Simulation summary

Within PBEsol on r2SCAN geometries, Cr on Ti's site in TiB2 in P6/mmm is found to have a magnetic moment of Cr of 0 μB.

polar Pca2₁ Hf₀.₅Zr₀.₅O₂ containing Ba on 3.12% of cation sites together with compensating O-site vacancies on 1.56% of O sites (polar-phase (111) in-plane lattice, ε∥ = -1%, this phase in its lowest-energy epitaxial orientation, single quasirandom Zr₁₆Hf₁₅BaO₆₃ supercell) was studied in r2SCAN+rVV10, where its mean Bader charge of Ba equals 1.52 e, its mean Bader charge of Hf equals 2.72 e, its mean Bader charge of Zr equals 2.68 e and its mean Bader charge of O equals -1.35 e.

Hf₀.₅Zr₀.₅O₂:Y,W (12.5 and 6.25 cat%, respectively) in the monoclinic P21/c phase (σ = 0, single SQS configuration, Hf₁₃Zr₁₃Y₄W₂O₆₄) was studied in DFT-PBEsol (remark: not checked against measurements), where its energy relative to the polar Pca21 phase equals -47.9 meV per formula unit.

Within DLPNO-CCSD(T)/CBS//B3LYP-D4 plus ωB97M-V/SMD solvation, GeH₂(OH)–SiH₃ + H₃O⁺(aq) (Ge–Si acid hydrolysis, SiGe cluster model) (direct reaction in 1 M etchant without forming an adduct, 3 extra explicit solvent waters) (remark: this method missed its lab check; the change with temperature is unreliable; probably too high, as the hydronium must stay beside the bond; ωB97M-V's barriers for Ge and SiGe are far above those from measured etch rates) is found to have a log10 of the Eyring rate per bond in s⁻¹ (80 °C, 1 mol/L of etchant) of -20.8 and a log10 of the Eyring rate per bond in s⁻¹ (160 °C, 1 mol/L of etchant) of -16.4.